r2SCAN run on FeCo2Ni2 intermetallic in P4/m, (1,1) superlattice (remark: doubtful: it includes the strain energy of another functional's geometry) finished: E_form = 0.0 eV atom⁻¹
r2SCAN run on Mg2YAg intermetallic in F-43m finished: E_form = -0.2 eV atom⁻¹